Calculations on interstitial H near the interface of amorphous Al2O3 on amorphous SiO2 (1.5 Å into the amorphous SiO2 from interface 2, bonded to 1 O at charge +1, bonded to 1 Al at charge -1) with HSE06 hybrid DFT (remark: one site in one model; a metastable level; its depth differs with its charge; this method missed its lab check) yield a transition level above valence band of amorphous Al2O3 (0/-1) of 1.83 eV, a transition level below conduction band of amorphous Al2O3 (0/-1) of 3.61 eV, a transition level above valence band of amorphous SiO2 (0/-1) of 2.31 eV and a transition level below conduction band of amorphous SiO2 (0/-1) of 5.16 eV.